With rev-vdW-DF2, we obtain for OH_S in free-standing monolayer 1T-ZrS2 (remark: a shallow level, mostly set by the cell's size; depends on the cell's size; such values missed their lab check) an ε(0/1+) − Ev of 0.95 eV, a donor ionization energy (0/1+) of 0.18 eV and an ε(+1/0) − E_vac of -5.64 eV. With transition-state theory on rev-vdW-DF2//r2SCAN+rVV10, we obtain for the reaction Hf(OtBu)4 → Hf(OtBu)3* + OtBu* (Hf(OtBu)4 = tetrakis(tert-butoxo)hafnium) at a full inhibitor layer of 3-hexyne (bound by hexyne → C6H9* + ½ H2; 3.4 per nm²) on pristine W(110) (10 Pa gas pressure, 1.48 nm² cell) (remark: not checked against measurements; a surface atom is drawn up, over an unknown barrier; from a constrained structure, not a true saddle; with estimated vibrations) a decadic logarithm of the rate coefficient in s⁻¹ for reaction out of the adsorbed state at 250 °C of -42.6. With rev-vdW-DF2//r2SCAN+rVV10, we obtain for the reaction O-SiMe3* + OH → O-SiMe2(OH)* + Me (ligand's substitution by a radical; following O-H* + SiMe3(NMe2) → O-SiMe3* + HNMe2; the grafted Si is bonded to one O of the surface) on OH-terminated α-cristobalite SiO2(101), 4.9 single SiOH/nm² (periodic surface cell, 1.63 nm²) (remark: not checked against measurements; other bonds change too) an E_rxn (separated products vs. separated reactants) of -1.76 eV, a ΔE_rxn from the separated reactants to the adsorbed products, prior to desorption of -2.01 eV and a product desorption energy of 0.25 eV. Calculations on the etch step (*Si)2Ge(OH)2 + H2O(g) → (*Si)Ge(OH)3 + *SiH (H2O breaking the Ge-Si back bond; once the site has reacted with 1 H2O) on (100) surface of Si0.5Ge0.5 in the 2×1 reconstruction with one H at each end of every dimer (central Ge with r(Ge–O) = 1.79, 1.80 Å and r(Ge–Si) = 2.40, 2.41 Å before reaction, scissile bond 2.41 Å, A_cell = 1.22 nm²) with r2SCAN+rVV10 (remark: its k-points omit Γ, so the gap may be too wide; one random arrangement of the alloy) yield an energy of the highest occupied state of the initial slab, referenced to vacuum of -5.09 eV and a slab conduction band minimum (CBM) including surface states, relative to vacuum, before reaction of -3.40 eV. With r2SCAN on r2SCAN+rVV10 geometries, we obtain for intact adsorbed hexafluorobutadiene on clean NiSi(010) slab (Miller indices referred to the Pnma cell with b shortest) (adsorbed at an areal density of 0.89/nm²) (remark: the thin slab distorts; the surface is metastable, as it has a lower form; at best metastable, as a reacted form is lower) a Φ (with adsorbate) of 5.33 eV. With r2SCAN+rVV10, we obtain for the ligand transfer F* + AlCl(CH3)2 → CH3* + AlFCl(CH3), which hands CH3 to a top Al atom (originally bonded to 6 F) on six-coordinate site of α-AlF3(01-12) (1.92 nm^2 surface supercell) (remark: not checked against measurements) an adsorption energy before reaction (negative if bound) of -2.23 eV, a reaction energy at infinite separation of both reactants and products of 0.16 eV, a ΔE_rxn (separated reactants → adsorbed products, before desorption) of -2.72 eV and an E_des of the gaseous product of 2.88 eV. With transition-state theory on ωB97M-V//r2SCAN+rVV10, we obtain for HfCl4 adsorbed on a full inhibitor layer of aniline (bound by aniline + OH* → C6H6N* + H2O; 4.2 per nm²) on a-HfO2 with an OH site density of 6.7 sites/nm² (simulation cell cross-section 1.19 nm²) (remark: not checked against measurements; one patch of a glass that a learned potential made; with estimated vibrations) an Arrhenius activation energy of molecular desorption at 250 °C of 0.72 eV, a log10 of the molecular desorption rate constant in s⁻¹ at 150 °C of 10.5 and a log10 of the molecular desorption rate constant in s⁻¹ at 250 °C of 12.1. With CCSD(T)//ωB97X-D3(BJ), we obtain for the gas-phase dissociative ionization e⁻ + GeH2(SiH3) → GeH(SiH3) + H⁺ + 2 e⁻ (remark: not checked against measurements) a 0 K thermochemical threshold energy of 16.18 eV. Calculations on a silicon interstitial in beta-silicon nitride [No. 176] (total magnetization (μB): 1 for q = +1, 0 for q = 0) with r²SCAN (remark: the spin is unsure; such barriers missed their lab check, and real ones can be far lower) yield a classical barrier for electron capture at charge state +1 (configuration-coordinate diagram) of 1.44 eV, a Marcus activation energy for electron capture by the defect in charge state +1 of 0.30 eV, a height of the crossing point above the initial-state minimum in the configuration coordinate diagram, hole capture at q = 0 of 1.97 eV and an activation barrier for capture of a hole at charge 0, Marcus model of 1.06 eV. Calculations on a shorted MIM capacitor with a wurtzite AlN(0001) layer and SrNbO3(001) electrodes (NbO2 termination) (8 cation layers in the film, cubic perovskite-type SrNbO3 strained to the film's in-plane lattice, sharp-interface monodomain model) with LDA on r2SCAN+rVV10 geometries (remark: the same calculation in HSE06 missed its lab check; the electrode is strained by up to 5.7%; an electrode reconstructed) yield an n-type Schottky barrier with polarisation pointing away from the interface of 2.20 eV, an electron injection barrier at the electrode to which the polarization points of 1.84 eV, an EF − EV at the interface that the polarisation points away from of 2.11 eV and a Φp (P pointing toward the interface) of 2.47 eV. With transition-state theory on r2SCAN+rVV10 with PBEsol's prefactor, we obtain for isolated W(ads) at step B (triangular microfacet) of Pt(111) (remark: this method missed its lab check on barriers; the adatom is metastable, as it's lower once it enters or rearranges the surface; the slab's magnetism may be an artefact; the prefactor is assumed, and may be tenfold off) a jump rate per path parallel to the step at its foot, 25 °C of 110 s⁻¹, a jump rate per path parallel to the step at its foot, 100 °C of 14000 s⁻¹, a jump rate per path parallel to the step at its foot, 250 °C of 3.9e+06 s⁻¹ and a jump rate per path parallel to the step at its foot, 400 °C of 8.5e+07 s⁻¹. Calculations on the reaction Ni(dmap)* → Ni(CH3N(CH3)CHCH(CH3)O)* + H* on Si-terminated NiSi2(111) (dmap: 1-dimethylamino-2-propoxide) with RPBE//rev-vdW-DF2 (remark: the barrier may be too low, as DFT didn't follow the whole path) yield a forward barrier Ea,fwd, referenced to the adsorbed reactant of 1.77 eV. Calculations on an O atom (bonded to 1 In, 1 Ga and 1 Zn; 3.94 Å from the defect) at interstitial H (charge -1; as H on metal; nearest metals Ga at 1.6 Å, Zn at 1.7 Å, In at 3.3 Å, Ga at 3.4 Å and In at 3.4 Å) in low-density non-crystalline InGaZnO4 (mass density 5.24 g/cm³) with LAK on r2SCAN geometries (remark: such values missed their lab check; a learned potential made the glass; usually not the lowest form at this charge) yield a ¹⁷O QCC (C_Q) of 4.33 MHz. With PBE0-D3(BJ), we obtain for the gas-phase reaction Si(tBu)Cl3 → SiHCl3 + Me2C=CH2 (remark: not checked against measurements) a single-step enthalpy barrier at 298 K of 325.9 kJ/mol and a ΔS‡ (298 K, 1 bar), one step of 2 J/(mol K). With PBEsol + non-self-consistent spin-orbit coupling on rescaled r2SCAN geometries, we obtain for a free-standing (10-10) nanofilm (thickness 1.12 nm) of hexagonal Pd2Si (palladium silicide) [No. 189] (slab of 14 atomic planes cleaved to leave Pd 0.34 Å above the underlying Si plane on each face, conduction along [1-210] at 300 K) (remark: not checked against measurements) a Sharvin conductance per width GSh/W at a Fermi-level offset of -0.2 eV of 5.06 G₀/nm, a Sharvin conductance per width GSh/W at a Fermi-level offset of -0.1 eV of 3.93 G₀/nm, a Sharvin conductance per width GSh/W at a Fermi-level offset of +0.1 eV of 5.14 G₀/nm and a Sharvin conductance per width GSh/W at a Fermi-level offset of +0.2 eV of 4.98 G₀/nm. Calculations on Hf0.5Zr0.5O2 + 6.25 at.% Ge (cation basis), orthorhombic Pbca, antipolar (Hf15Zr15Ge2O64 SQS supercell, one configuration, matched to the polar phase's (001) plane at -3% biaxial strain, own lowest-energy orientation) with HSE06 on r2SCAN+rVV10 geometries (remark: not checked against measurements) yield a calculated energy gap (counting any defect levels) of 5.08 eV. With ωB97M-V//r2SCAN+rVV10, we obtain for a neutral In atom on Ga's site in clean GaN(10-10) surface (periodic surface cell, 1.32 nm²) (remark: r2SCAN+rVV10 missed its lab check) a surface segregation energy referenced to layer 6, negative if favored of -0.18 eV, an E(layer 2) − E(layer 6) of 0.06 eV, a 6th-to-3rd-layer segregation energy, negative when segregation is favoured of -0.11 eV and a segregation energy from layer 6 to layer 4, negative if favorable of -0.01 eV. With harmonic transition-state theory on r2SCAN+rVV10//rev-vdW-DF2, we obtain for the cleavage of the acetylacetonate ligand from adsorbed AlH2(acac) on Al/Sc-terminated Al3Sc(111) (both fragments remaining adsorbed) (acac: acetylacetonate) (remark: the same calculation in rev-vdW-DF2 missed its lab check on barriers) a lg(k_fwd/s⁻¹) at 200 °C of 9.8, a lg(k_fwd/s⁻¹) at 300 °C of 10.4, a lg(k_fwd/s⁻¹) at 400 °C of 10.8, a log10 of the backward rate constant in site⁻¹ s⁻¹ at 300 °C and unit coverages of 9.1 and a log10 of the reaction probability per gas-surface collision at 300 °C of 0.0. Calculations on a surface Ru atom (bonded to H, 6 Al and 4 Ru, and to Si of the adsorbate; 0.1 Å above the adsorbate-free surface's top heavy atom; one of 2 alike) beside reacted SiH3 (split into SiH (on Ru) and 2 × H (on Ru)) on clean RuAl(110) (adsorbed at an areal density of 1.00/nm²) with PBEsol ΔSCF on r2SCAN+rVV10 geometries (remark: its lab check passed, but had no case like this; other products may be lower) yield a Ru 3d5/2 core-level shift with respect to the substrate line of 0.34 eV. Calculations on the reaction HF(g) → HF(surface, split or whole) on Si(111) with a full top-site H termination (one H per top Si atom) after adsorbing 1.7 HF per nm² (1.15 nm^2 surface supercell) with RPBE//r2SCAN+rVV10 (remark: r2SCAN+rVV10 missed its lab check on metals; a rebuilt layer, which a real surface needn't reach) yield a mean differential reaction energy over the range from zero to this coverage of -0.54 eV and a ΔEr averaged over the coverage interval starting at 0.9 nm⁻² and ending at this coverage of -0.90 eV. With CCSD(T)//ωB97X-D3(BJ), we obtain for the gas-phase silylation MoO2Br2 + Si2H6 → MoO2(SiH3)Br + SiH3Br (remark: not checked against measurements; DFT didn't confirm the whole path; part of the path wasn't followed, so the barrier may be higher; its basis overbinds saddles with such heavy atoms, so the barrier is probably too low) a relative enthalpy ΔH of the singlet TS at 298 K (separated reactants as zero) of 126.6 kJ/mol. With scalar-relativistic ωB97M-V, we obtain for an isolated system of one neutral silver atom and one neutral osmium atom (collision: head-on, energy: CM frame, electronic state: lowest found) (remark: not checked against measurements) a r_min at 300 eV of 0.970 Å, a r_min at 1000 eV of 0.737 Å and a r_min at 3000 eV of 0.542 Å. With transition-state theory on optB88-vdW//r2SCAN+rVV10, we obtain for the reaction [C4H10O3P]H* + Hf(NMe2)4 → [C4H10O3P]Hf(NMe2)3* + HNMe2 (Hf(NMe2)4 = tetrakis(dimethylamido)hafnium) at a full inhibitor layer of butylphosphonic acid (bound by BuPO3H2 → PC4H10O3* + ½ H2; 5.7 per nm²), less one molecule per cell, on pristine Ru(0001) (10 Pa gas pressure, 1.57 nm² cell) (remark: not checked against measurements; a chelated product may be lower; a lower path may exist; a product has no bond to the surface, and might desorb; an inhibitor lifts off the surface, over an unknown barrier; from a constrained structure, not a true saddle; the reference layer relaxed to a lower form; the separated products may be too high; with estimated vibrations) a log10 of the net turnover frequency in s⁻¹ at 150 °C, neglecting competing reactions of -6.3, a log10 of the net turnover frequency in s⁻¹ at 250 °C, neglecting competing reactions of -6.4 and a log10 of the net turnover frequency in s⁻¹ at 350 °C, neglecting competing reactions of -6.4. Calculations on an isolated system of one neutral chlorine atom and one neutral rhodium atom (lowest electronic state found, relative to the separated-atom limit) with scalar-relativistic MP2 (remark: not checked against measurements) yield an E_int at R = 0.7 Å of 480.9 eV, an E_int at R = 0.8 Å of 289.4 eV, an E_int at R = 0.9 Å of 171.7 eV, an E_int at R = 1 Å of 103.5 eV, an E_int at R = 1.1 Å of 62.63 eV and an E_int at R = 1.2 Å of 38.01 eV. With r²SCAN, we obtain for an O vacancy with added 2 H near the interface of amorphous HfO2 on amorphous InGa3Zn2O8 (2.0 Å into the amorphous HfO2 from interface 1) (remark: one site in one model; includes a wider rearrangement of the stack; a lower structure may be missing; the passivant doesn't stay bonded at the defect; not checked against measurements) a binding energy of 2 H relative to free atoms (positive = bound), with the Fermi level at the valence band maximum of amorphous InGa3Zn2O8 of 9.48 eV, an E_bind(2 H) referenced to free atoms, positive for binding, at EF = midgap of a-InGa3Zn2O8 of 7.77 eV and a binding energy of 2 H relative to free atoms (positive = bound), with the Fermi level at the conduction band minimum of amorphous InGa3Zn2O8 of 6.06 eV. Calculations on an O atom (bonded to 3 Ga; 2.87 Å from the defect) at interstitial H (charge -1; as H on metal; nearest metals Ga at 1.5 Å, Ga at 1.9 Å, Ga at 3.1 Å, Ga at 3.6 Å and In at 3.8 Å) in amorphous In-Ga-Zn oxide (In:Ga:Zn = 2:3:1) with r²SCAN (remark: not checked against measurements; a learned potential made the glass; usually not the lowest form at this charge; includes a lasting rearrangement of the glass; without the cell's charged background, about 0.2 eV higher per unit of positive charge; with the core hole its sign may differ) yield an initial-state chemical shift of the O 1s binding energy from its mean in the defect-free film of 0.68 eV and an initial-state ΔBE(O 1s) vs. the same atom without the defect of -0.18 eV. With RPA@PBEsol//r2SCAN+rVV10, we obtain for HNMe2 adsorbed on bare cubic TaN(100), distorted (molecular adsorption, coverage 0.65 nm⁻²) (remark: not checked against measurements; the thin slab distorts; the surface is metastable, as it has a lower form) an adsorption energy, negative when adsorption is favourable of -1.42 eV. Calculations on [Ni(C6H4NO2)(H2O)4]⁺(aq) (octahedral, triplet, ligand bound by 1 carboxyl O and 1 ring N; ligand, in any protonation state: picolinate) with B3LYP-D4/C-PCM with no outer waters yield a d(O–H) of the most positively charged hydrogen of 0.971 Å, a vibrational ZPE of 504.9 kJ/mol and a coordination number of Ni of 6. Calculations on cobalt at the Σ7 (321)[-111] symmetric tilt grain boundary in fcc copper (1 solute atom per 0.96 nm²) with GGA-PBEsol (remark: the same calculation in r2SCAN missed its lab check) yield a ΔE_seg for the most stable segregation site, bulk Cu substitutional reference (negative = attractive) of 0.00 eV. With rev-vdW-DF2, we obtain for atomic N adsorbed on Co(0001) a minimum adsorbate–surface N–Co distance of 1.75 Å. With transition-state theory on ωB97M-V//PBE0-D3(BJ), we obtain for the gas-phase reaction Sn(OiPr)2 → SnH(OiPr) + Me2CO (remark: not checked against measurements; the saddle lies below the separated products) a log10 of the high-pressure-limit unimolecular rate constant k∞ in s⁻¹ at 200 °C of 0.8, a log10 of the high-pressure-limit unimolecular rate constant k∞ in s⁻¹ at 300 °C of 3.0 and a log10 of the high-pressure-limit unimolecular rate constant k∞ in s⁻¹ at 400 °C of 4.6. Calculations on tetragonal CaCu2P2 [No. 139] with r²SCAN yield a length of lattice vector a of 3.998 Å and a c-axis lattice parameter of 9.709 Å.